## rutile TiO2 [P42/mnm], Os on Ti's site, charge +2, spin 1, about C2h symmetry, nucleus: Ti with 6 O at 1.90 to 2.10 Å, 3.65 Å from the atom with the most spin, mean of 2 alike
HSE06 results
remark: hardly checked against measurements for such a metal
smallest-magnitude principal value of the ⁴⁷Ti hyperfine tensor: -1.30 MHz
⁴⁷Ti principal hyperfine coupling constant (intermediate in magnitude): -1.31 MHz
largest-magnitude principal value of the ⁴⁷Ti hyperfine tensor: -2.16 MHz
core-polarization contribution to the ⁴⁷Ti isotropic hyperfine coupling: 0.23 MHz